| compound | symmetry | method | result |
|---|---|---|---|
| V6Mo3Mn | P21/m | r2SCAN | Fermi-level DOS projected onto V 3d orbitals (per eV per V atom) 0.82; Fermi-level DOS projected onto Mo 4d orbitals (per eV per Mo atom) 0.44; Fermi-level DOS projected onto Mn 3d orbitals (per eV per Mn atom) 0.51 |
| Ca2RuIrO6 | C2/m | r2SCAN | m*_DOS (electrons) 3.1 m₀; effective conduction band density of states (300 K) 1.4e+20 per cm³; spacing of the two lowest conduction bands in the spin channel of the CBM 0.39 eV; hole eff. mass 4.4 m₀; mdh* 9.4 m₀; effective DOS Nv (T = 300 K) 7.2e+20 per cm³ |
| C7H5ClN2O3 | P21/c | r2SCAN+rVV10 | average C Bader charge 0.28 e; average H Bader charge 0.28 e; average O Bader charge -0.75 e; average N Bader charge -0.48 e; average Cl Bader charge -0.16 e |
| C₃₄H₂₀N₂O₈ | P1̄ | r2SCAN+rVV10 | average C Bader charge 0.28 e; average H Bader charge 0.14 e; average O Bader charge -1.22 e; average N Bader charge -1.29 e |
| Co₃Al | Fm3̄m | r2SCAN | net magnetization 1.25 T; spin polarization ratio at the Fermi level -56 % |
| CrCo₂Ni | P4/mmm | r2SCAN | plasma energy 4.45 eV; rms Fermi velocity ⟨v_F²⟩^(1/2) 3.57 ×10⁵ m/s; product of resistivity and mean free path 9.76 ×10⁻¹⁶ Ω m²; minimum plasma frequency 4.44 eV; maximum Drude plasma frequency 4.47 eV; ρλ product along the best axis 9.26 ×10⁻¹⁶ Ω m² |
| FeCuAl₂ | Fm3̄m | r2SCAN | maximum spin moment within an atomic sphere 1.85 Bohr magnetons |
| TiCuGaSi | P4/nmm | r2SCAN | G 83.1 GPa; tensile modulus 205 GPa; Poisson coefficient 0.23; density 6.13 g/cm3; bulk modulus (K) 127 GPa; universal anisotropy factor AU 0.28 |